DFT results

At the DD-PBE0 on HSE06 geometries level, F on O's site in alpha-Al2O3 (space group R-3c) (charge 0, spin 1/2, about C2 symmetry, nucleus: Al with 1 F at 1.78 Å and 5 O at 1.85 to 1.97 Å, 2.96 Å from the atom with the most spin, mean of 2 alike) (remark: this charge is never the stable one) shows a quadrupole coupling eQVzz/h of ²⁷Al of -2.86 MHz and a net spin on the atom (in its Voronoi cell) of 0.009 electrons.